Computed values

Task: estimate the r2SCAN+rVV10 result for a Ni dopant on an Au site (NiAu) (site 2 of 3) in Ga3ZnAu4Y2 (C222, no. 21) (1 out of 12).
Answer: density of states within about 0.4 eV of the Fermi level 0.456 states/eV per atom

Q: What does DFT (PBEsol) give for ordered Sr1.5Ca0.5GeO4 (Amm2, no. 38) (remark: doubtful: it relaxed to a cell whose proportions differ from the given one's by over 8%)?
A: The mean electron mass is 0.40 electron masses.